DFT results

compound; symmetry; system; functional; remark; result
reaction Ta((CH3)3CN)(N(CH3)2)(NH)* + H* → Ta((CH3)3CN)(NH)* + HN(CH3)2* on N-terminated ε-TaN(10-11); -; -; rev-vdW-DF2; this method puts whole depositions too far uphill; reaction energy (each species adsorbed separately) 1.17 eV
Zr adatom on Zn(0001); -; -; transition-state theory on PBEsol; "the same calculation in r2SCAN+rVV10 missed its lab check on barriers; the prefactor is assumed, and may be tenfold off"; "rate per path of hopping in the easiest direction (25 °C) 0.00028 s⁻¹; rate per path of hopping in the easiest direction (100 °C) 0.68 s⁻¹; rate per path of hopping in the easiest direction (250 °C) 5300 s⁻¹; rate per path of hopping in the easiest direction (400 °C) 810000 s⁻¹"
ferroelectric LiNbO3; R3c; gold-for-lithium substitution; r²SCAN with HSE06 band edges; a further charge may be stable; "highest stable charge 4 e; lowest stable charge 0.00 e"
Si diffusion along the coincidence interface of Mo(001) with TiN(001); -; matched at 8:9 surface cells, rotated by 45°, TiN strained by -0.7% and -0.7%; RPBE; "the same calculation in r2SCAN missed its lab check; an idealized interface"; "activation energy including any defect formation (along [010]) 3.17 eV; activation energy including any defect formation (along [-100]) 3.17 eV; activation energy in the easiest direction minus the bulk's -0.62 eV; activation energy in the easiest direction minus the bulk's, plus the segregation energy -2.35 eV"
P at the coincidence interface of Cu(001) with TiN(001); -; one solute atom per 0.83 nm², matched at 13:9 surface cells, rotated by 33.7°, TiN strained by 1.5% and 1.5%; PBEsol; "not checked against measurements; an idealized interface, with no sites tried inside the TiN"; segregation energy from a substitutional site in bulk Cu (negative if bound) (most stable site) -0.90 eV
unsupported 12-cation-layer slab model of the (10-10) surface of α-Al2O3 (corundum, R-3c); -; indexed on a 4.8 × 4.8 × 13.0 Å cell, with 2 × (O replaced by 2 F) on each face per 62 Å² cell; r²SCAN+rVV10; not checked against measurements; "mean cation Bader charge in cation layer 1 (counted from the surface, mean of both faces) 2.51 e; mean cation Bader charge in cation layer 2 (counted from the surface, mean of both faces) 2.52 e; mean cation Bader charge in cation layer 3 (counted from the surface, mean of both faces) 2.52 e; mean cation Bader charge in cation layer 4 (counted from the surface, mean of both faces) 2.52 e; mean cation Bader charge in cation layer 5 (counted from the surface, mean of both faces) 2.52 e; mean cation Bader charge in cation layer 6 (counted from the surface, mean of both faces) 2.52 e"
reaction MoH2Cp2* → MoH2(cyclo[CCHCHCHCH])(Cp)* + H* on Mo(321) precovered with 10.8 NH per nm²; -; 1.67 nm² cell; harmonic transition-state theory on optB88-vdW//rev-vdW-DF2; "the same calculation in rev-vdW-DF2 missed its lab check on clean surfaces' barriers; may be too fast, as any rise to the separated fragments isn't counted"; log10 of the reaction probability per collision from the gas (300 °C, if the layer doesn't block it) -9.3
monoclinic Ga2O3; -; hafnium-for-gallium substitution complexed with an aluminum-for-gallium substitution, charge +1, on the Ga site with 6 O at 1.94 to 2.07 Å, atom: O with 1 Ga at 1.86 Å, 1 Al at 1.92 Å and 1 Hf at 2.02 Å, 1.9 Å from the defect; r²SCAN; -; "Bader charge of O (ground state) -1.39 e; change in the Bader charge of O (from the perfect crystal) -0.09 e"
a-SiO2 terminated by OH at an areal density of 4.1 nm⁻²; -; band of the Si-O stretch of OH bonded to Si (one mode per cell) at the reacting site after the step O-H* + SiPh(OMe)3 → O-SiPh(OMe)2* + MeOH, 1.5 nm² cell; PBEsol; "one small patch, and a learned potential made the glass; the product may have lower forms"; mean length of the stretching bonds 1.614 Å
Al-doped α-Ga2O3 (R-3c) with 6.25% of the Ga sites substituted (2.6×10²¹ cm⁻³); -; periodic array of neutral dopants, at the undoped r2SCAN lattice, no spin-orbit coupling; TASK on r²SCAN geometries; not checked against measurements; "shift of the valence band edge on doping (aligned at the host's cores) 0.015 eV; spectral weight kept by the valence band edge 98 %; share of the valence band edge on Al 0.1 %; shift of the conduction band edge on doping (aligned at the host's cores) 0.088 eV; spectral weight kept by the conduction band edge 99 %; share of the conduction band edge on Al 1.1 %"
interstitial oxygen near the interface between amorphous Al2O3 and the underlying amorphous InGaZn4O7; -; 6.4 Å into the amorphous InGaZn4O7 from interface 2, bonded to 3 In at charge 0, bonded to 3 In at charge -2, Fermi level at the VBM of amorphous InGaZn4O7, against O2 molecules; HISS; "one site in one model; its depth differs with its charge; not checked against measurements"; formation energy (charge -1) 3.54 eV
amorphous InZnO_x (In/Zn = 5/1); -; "O atom (bonded to 2 In and 1 Zn; 3.96 Å from the defect) at an O vacancy holding two H (charge 0; as two H on metals; the missing O was bonded to 3 In; nearest metals In at 1.8 Å, In at 2.3 Å, In at 2.4 Å, In at 3.1 Å and In at 3.3 Å)"; r²SCAN; "such values missed their lab check; a learned potential made the glass"; "quadrupole coupling C_Q of ¹⁷O -3.45 MHz; field-gradient asymmetry η 0.76"
amorphous InGaO_x (In/Ga = 2/1); -; "O atom (of a hydroxyl; neighbours In at 2.11 Å (which has 5 O), In at 2.25 Å (5 O), In at 2.31 Å (6 O); H at 0.989 Å; 0.99 Å from the defect) at interstitial H (charge +1; as a hydroxyl; nearest metals In at 2.5 Å, In at 2.6 Å, Ga at 2.6 Å, In at 2.6 Å and In at 2.7 Å), 1 eV broadening, energy scale calibrated to ZnO's measured peak"; LAK with a full core hole on r²SCAN geometries; "such values missed their lab check; a learned potential made the glass"; "onset of the O K-edge absorption (where the cross-section reaches 0.25 Mb) 533.67 eV; centroid of the O K-edge absorption (over 528 to 548 eV) 539.27 eV; peak energy of the O K-edge absorption (1st of 3 peaks) 534.8 eV; peak energy of the O K-edge absorption (2nd of 3 peaks) 537.3 eV; peak energy of the O K-edge absorption (3rd of 3 peaks) 540.1 eV"
wurtzite AlN; -; antimony-for-nitrogen substitution, charge +3, spin 3/2, about C3v symmetry, nucleus: Al with 4 N at 1.85 to 1.91 Å, 4.93 Å from the atom with the most spin, mean of 6 alike; PBEsol on HSE06 geometries; the ground state is unsure; "quadrupole coupling eQVzz/h of ²⁷Al -5.10 MHz; net spin on the atom (in its Voronoi cell) 0.009 electrons"
hexagonal GaN; -; lithium-for-gallium substitution complexed with a boron-for-gallium substitution, charge -1, C1 symmetry, atom: the defect's B, with 4 N as neighbours; r²SCAN; -; "on-site force constant (stiffest axis, with all other atoms held) 17.8 eV/Å²; on-site force constant (middle axis, with all other atoms held) 15.9 eV/Å²; on-site force constant (softest axis, with all other atoms held) 13.6 eV/Å²"
aqueous [Hf(C6H4NO2)(OH)5]²⁻; -; "pentagonal bipyramidal, singlet, ligand bound by 1 carboxyl O and 1 ring N; ligand, in any protonation state: picolinate"; B3LYP-D4/C-PCM with no outer waters; -; "bond length from Hf to the ligand's carboxyl O 2.318 Å; bond length from Hf to the ligand's ring N 2.545 Å; shortest bond length from Hf to hydroxide 2.098 Å; longest bond length from Hf to hydroxide 2.138 Å"